DFT results

| Compound | Symmetry | System | Functional | Remark | Formation energy [eV] |
|---|---|---|---|---|---|
| ordered Sn0.3125Ge0.6875 | Pmm2 | point defect Vac_Sn× (site 2 of 3), 32-atom cell, Sn-rich | DFT-r2SCAN | doubtful: it includes the strain energy of another functional's geometry | 2.51 |
| As2 Cd1 Sr1 Zn1 | P3m1 | point defect As_Cd×, 45-atom cell, from the pure elements | DFT-r2SCAN | doubtful: it includes the strain energy of another functional's geometry | 2.28 |
| Ba2 La1 O6 Ta1 | R-3 | point defect Li_i×, 30-atom cell, from the pure elements | DFT-r2SCAN | - | 1.92 |
| ordered In0.5Ga0.5S0.25Se0.75 | P3m1 | point defect Vac_Se× (site 2 of 3), under +1% of biaxial strain in the (0001) plane (on the ordered crystal's own axes), 32-atom cell, from the pure elements | PBE+D3(BJ) | - | 3.04 |
| ordered Mg0.25Cd0.5Zn0.25O | Pm | point defect Mg_Zn×, 32-atom cell, from the pure elements | PET-OMat-S (machine-learned potential) | - | -2.40 |
| Ir1 O4 Ti1 | Pmmm | point defect Vac_Ir× (site 2 of 2), 24-atom cell, from the pure elements | LAK | doubtful: it includes the strain energy of another functional's geometry | 5.22 |
| Al1 In2 N6 Sc3 | P4mm | point defect Vac_In× (site 2 of 2), 48-atom cell, from the pure elements | LAK | doubtful: it includes the strain energy of another functional's geometry | 4.60 |
| Al1 As3 Ga5 P3 | Pm | point defect F_i×, 24-atom cell, from the pure elements | DFT-r2SCAN | - | -1.95 |